DFT results

Stillinger-Weber (force field) run on CdHg2Zn3Se3Te3 in P31m finished: B0 = 56 GPa
PET-MAD-S 1.6 (machine-learned potential) run on SnPbSi4C5Ge in Pm finished: B0 = 144 GPa